Simulation summary

| crystal | symmetry | system | functional | result | expt. |
|---|---|---|---|---|---|
| MnGe | P213 | (001) surface, 7.1 Å film | r²SCAN | density of states N(E) averaged over approximately E$_{F}$ ± 0.2 eV 0.590 states/eV per atom; spin polarization around the Fermi energy -34.21 %; maximum site-projected spin moment 3.577 μB | - |
| ScSiGeNbTe$_{8}$ | #8 | - | PET-OMAD-S (machine-learned potential) | G$_{VRH}$ 18.77 GPa; aggregate Young's modulus Y (VRH) 46.78 GPa; Γ-point frequency of the computational cell's topmost phonon branch 323.9 cm⁻¹; excess enthalpy over a mechanical mixture of Cm ScGe$_{2}$NbTe$_{8}$ and Cm ScSi$_{2}$NbTe$_{8}$ 7.957 meV/atom; Poisson's ratio ν$_{H}$ in the Hill approximation 0.246; longitudinal acoustic velocity (polycrystalline average) 2.951 km s⁻¹ | - |
| Nb$_{2}$W$_{2}$Mo | #12 | (100)-oriented surface, 19.4 Å film | GGA-PBE | calculated band-gap energy 0.00 eV | - |
| GeSi2C2Sn | I-4m2 | (100) surface, 3.5 Å film | r²SCAN | electron affinity (EA) 3.60 eV | - |
| Ga3PAs2 | Imm2 | - | GGA-PBEsol | lattice constant a 3.948 angstrom; length of lattice vector b 11.85 angstrom; lattice constant c 5.586 angstrom | - |
| Sn2GeSiO8 | Cmm2 | neutral O interstitial, 48-atom cell | HSE06@PBE | calculated largest eigenvalue gap in the neighborhood of the Fermi level 3.477 eV; calculated E$_{LUMO}$ − E$_{HOMO}$ 3.477 eV | - |
| rock-salt barium monoselenide | - | (110)-oriented surface, 14.1 Å film | PBE+D3 | ionization energy 3.90 eV | BaSe (cubic, Fm-3m): ionisation energy 4.7 eV (298 K, photoelectric threshold) |
| C15 MgCu$_{2}$ | - | neutral O interstitial, 24-atom cell, Mg-rich | GGA-PBE | formation enthalpy -1.92 eV | - |